Computed values

Formula, Functional, Remark, Segregation energy from its most stable site in bulk W (negative if bound) [eV]
Ni diffusion along the Σ9 (114)[1-10] symmetric tilt grain boundary in bcc W, DFT-PBEsol, the same calculation in r2SCAN missed its lab check, -1.62